First-principles data

[DFT (PBEsol)] delafossite RhCuO2, under +2.25% shear between [0001] and [1-100] (remark: doubtful): static k value = 13.4